tetragonal Pb2CsCl5 in I4/mcm, electron carriers by HSE06 + spin-orbit coupling => max. power factor/τ (T = 300 K) 6.8 ×10¹⁰ W/(m K² s), max. power factor/τ (T = 600 K) 17 ×10¹⁰ W/(m K² s), max. power factor/τ (T = 900 K) 22 ×10¹⁰ W/(m K² s)